Simulation summary

PET-OMat-S (machine-learned potential) gives Ca3SiGe5 (R3) a bulk modulus B of 52 GPa.
DFT (PBEsol) gives ZnSrBaTeO6 (F-43m) a volume of 12.9 Å³/atom.
DFT (PBE) gives the (100) surface of SnSi3 (Pmma) (7.9 Å film, hydrogen-capped) a CBM depth below vacuum of 3.71 eV.
DFT (PBE) gives ZnBeSeTe (P3m1) an a-axis lattice constant of 4.019 Å and a c of 6.605 Å.
MACE-MPA-0 (machine-learned potential) predicts that the anatase-type ZrO2(0 0 1) surface (5.4 Å film) has a specific surface energy of 1.08 J m⁻². As measured, ZrO2 (monoclinic, P21/c) has a mean surface energy of 3.4 J/m² (surface enthalpy, anhydrous surface, averaged over facets, calorimetry on nanoparticles).
rev-vdW-DF2 gives ordered Ge1.5Si1.5N4 (C2) a calculated widest band gap in the vicinity of the Fermi level of 3.001 eV and a calculated gap between the highest occupied and lowest unoccupied levels of 3.001 eV.
PW91 gives InAlSc2N4 (Cm) (remark: doubtful: it includes the strain energy of another functional's geometry) an energy of mixing ΔE_mix (reference states: Sc3InN4 and Al3InN4, both in space group C2/m) of 40.67 meV per atom.
DFT (PBEsol) predicts that substitutional Sb on the Sn site (Sb_Sn) in Heusler SnFe2Ti (1 in 8) has a DOS within ~0.4 eV of EF of 0.442 states/eV per atom, a total magnetic moment per cell of 0.191 μ_B and a maximum local spin moment of 0.018 μ_B.
DFT (PBEsol) gives the AlFeF5(1 0 0) surface (Immm) (9.0 Å film) a magnetic moment per atom of 0.57 μB per atom.
DFT-LDA predicts that neutral Ti on the Nb site (Ti_Nb) in NbTiO4 (P-421m) (24-atom cell) (remark: doubtful) has a DOS within ~0.4 eV of EF of 0.450 states/eV per atom.
r2SCAN meta-GGA predicts that the rock-salt CaTe(0 0 1) surface (Fm-3m) (15.7 Å film) (remark: doubtful: it includes the strain energy of another functional's geometry) has a specific surface energy of 0.34 J m⁻².
DFT (PBEsol) gives a thin (10-10)-oriented layer of Ta2C (about 8 Å thick, with V for the outermost Ta) a DOS within ~0.2 eV of EF of 0.724 states/eV per atom, a near-EF spin polarization of 20.49 % and a maximum local spin moment of 1.191 μ_B.